DFT results

| Formula | Case | Theory | Remark | Result |
|---|---|---|---|---|
| fluorine substituting for oxygen in amorphous gallium zinc oxide with Ga:Zn = 2:1 | O site, first coordination shell in the undefected structure: 3 Ga at 1.87, 1.90, 1.94 Å | HISS | a learned potential made the glass; not checked against measurements; one site in one model | (1+/1-) thermodynamic transition level below the conduction band edge 0.48 eV |
| N on O's site in amorphous InGaZnO4 | at an O site originally bonded to Ga at 1.88 Å, Zn at 2.06 Å, Ga at 2.15 Å, In at 2.18 Å | DD-PBE0 | a learned potential made the glass; not checked against measurements, and a related check on crystals missed; a single hole may be bound too weakly; one site in one model; may include the glass's own relaxation | (0/1-) thermodynamic transition level below the conduction band edge 1.39 eV; acceptor ionization energy (0/1-) 1.91 eV |
| interstitial O$_2$ in a-InGaZnO with In:Ga:Zn = 2:1:1 | at a site beside a void where it rests at charge 0 as a triplet O2 molecule, with O bonded to In at 2.61 Å, and O bonded to Zn at 2.30 Å | DFT-r2SCAN | a learned potential made the glass; not checked against measurements, and a related check on crystals missed; one site in one model; includes a lasting rearrangement of the glass | (0/2-) thermodynamic transition level below the conduction band edge 0.64 eV; (0/1-) thermodynamic transition level below the conduction band edge 0.75 eV; (1-/2-) thermodynamic transition level below the conduction band edge 0.54 eV |
| interstitial O$_2$ in a-InGaZnO with In:Ga:Zn = 1:3:2 | site next to a void, relaxing at q = 0 to triplet O$_2$ with no O–metal bonds | HISS | a learned potential made the glass; not checked against measurements, and a related check on crystals missed; one site in one model | (0/2-) thermodynamic transition level below the conduction band edge 1.46 eV; (0/1-) thermodynamic transition level below the conduction band edge 1.51 eV; (1-/2-) thermodynamic transition level below the conduction band edge 1.40 eV |